monoclinic HfO2(-111) hydroxylated to 2.3 bridged and 2.3 terminal OH groups/nm², surface Hf atom (bonded to 6 O, and to S of the adsorbate; 1.6 Å below the adsorbate-free surface's top heavy atom) beside intact adsorbed COS, surface concentration Γ = 0.76 nm⁻²; HSE06 ΔSCF on r2SCAN+rVV10 geometries (remark: its lab check passed, but had no case like this; its calibration, in a metal, may not carry over; at best metastable, as a reacted form is lower; less sure for a transition metal in a compound); Hf 4f7/2 BE (vs. E_vac of the adsorbate-free surface, one-point calibration to experiment) 21.49 eV